Computed values

| Crystal | System | Functional | Remark | Te 3d core-level shift with respect to Te_P in the +1 charge state [eV] |
|---|---|---|---|---|
| cubic GaP | Te–vacancy complex (Te_{P}–Vac_{P}), charge +2, atom: Te with 4 Ga at 2.63 to 2.82 Å, part of the defect | HSE06 ΔSCF on r2SCAN geometries | such values missed their lab check, which had only other elements; one k-point can split like atoms by about 0.3 eV | 0.12 |